{"formula": "a bilayer of BiTeCl (Te-Bi-Cl from the bottom) in AbC BaC stacking", "case": "sites lettered from the bottom, anions in capitals", "xc": "HSE06 on r2SCAN+rVV10 geometries", "remark": "not checked against measurements", "calculated energy band gap [eV]": 1.5}
{"formula": "tetragonal (P42/nmc) HfO₂ co-doped with 6.25 at.% La and 6.25 at.% P (cation basis)", "case": "stress-free, one quasi-random Hf28La2P2O64 cell", "xc": "HSE06 on r2SCAN+rVV10 geometries", "remark": "not checked against measurements; the tetragonal cell is distorted, and is tetragonal only on average", "calculated energy band gap (counting any defect levels) [eV]": 6.1}
{"formula": "HfO₂ in the tetragonal P42/nmc structure with Ba replacing 6.25% of the cations, charge-balanced by vacancies on 3.12% of the O sites", "case": "clamped to the polar phase's (111) plane at +2% biaxial strain, in its own lowest orientation, one quasi-random Hf30Ba2O62 cell", "xc": "HSE06 on r2SCAN+rVV10 geometries", "remark": "not checked against measurements; the tetragonal cell is distorted, and is tetragonal only on average", "calculated energy band gap (counting any defect levels) [eV]": 5.7}
{"formula": "tetragonal (P42/nmc) HfO₂ co-doped with 3.12 at.% Sr and 6.25 at.% Nb (cation basis)", "case": "stress-free, one quasi-random Hf29Nb2SrO64 cell", "xc": "r²SCAN", "remark": "not checked against measurements; the tetragonal cell is distorted, and is tetragonal only on average", "calculated energy band gap (counting any defect levels) [eV]": 3.7}
{"formula": "polar orthorhombic (Pca21) Hf0.5Zr0.5O2 with Ga on 3.12% of the cation sites, Sc on 3.12% of the cation sites and compensating vacancies on 1.56% of the O sites", "case": "stress-free, one quasi-random Hf15Zr15GaScO63 cell", "xc": "HSE06", "remark": "not checked against measurements", "calculated energy band gap (counting any defect levels) [eV]": 5.1}
{"formula": "zinc-blende-type Al₀.₇₅Sc₀.₂₅N alloyed with Ca and Hf at cation fractions of 4.17% and 4.17%, respectively", "case": "stress-free, one quasi-random Al32Sc12Hf2Ca2N48 cell", "xc": "LDA", "remark": "the same calculation in HSE06 missed its lab check", "calculated energy band gap (counting any defect levels) [eV]": 2.4}
{"formula": "wurtzite ZnO with 16.7% Li and 16.7% In on the cation sublattice", "case": "stress-free, one quasi-random Zn32Li8In8O48 cell, uniform polarization reversal through the layered hexagonal structure", "xc": "HSE06 on r2SCAN+rVV10 geometries", "calculated energy band gap (at the transition state) [eV]": 1.7}
{"formula": "polar Pca2₁ ZrO₂ with cation-site fractions of 6.25% Y and 3.12% Mo", "case": "stress-free, one quasi-random Zr29Y2MoO64 cell", "xc": "r2SCAN+rVV10", "remark": "not checked against measurements", "calculated energy band gap (counting any defect levels) [eV]": 2.2}
{"formula": "polar ZrO₂ (Pca2_1, No. 29) with 12.5% overall cation-site Al occupancy built up by successively filling adjacent cation layers parallel to the bc plane and 3.12% of the O positions left empty to compensate", "case": "stress-free, Zr28Al4O62 cell, uniform polarization reversal with the polar and spacer layers swapping roles", "xc": "HSE06 on r2SCAN+rVV10 geometries", "remark": "the polar phase is strongly distorted", "calculated energy band gap (at the transition state) [eV]": 5.1}
{"formula": "anatase TiO₂ co-doped with 3 Sb and 1 Li on Ti sites per 16 formula units", "case": "lowest arrangement found, stress-free, space group C2", "xc": "HSE06 on r2SCAN+rVV10 geometries", "remark": "not checked against measurements", "calculated energy band gap [eV]": 4.3}
{"formula": "anatase TiO2 with 3 Ta for Ti and 1 Li for Ti in 16 formula units", "case": "lowest arrangement found, stress-free, space group Pmm2", "xc": "HSE06 on r2SCAN+rVV10 geometries", "remark": "not checked against measurements", "calculated energy band gap [eV]": 3.7}
{"formula": "SrZrO₃ (perovskite, 8 f.u.) with 1 Mg-for-Zr and 2 Ta-for-Zr substitutions", "case": "lowest arrangement found, stress-free, space group P-1", "xc": "HSE06 on r2SCAN+rVV10 geometries", "remark": "not checked against measurements", "calculated energy band gap [eV]": 4.9}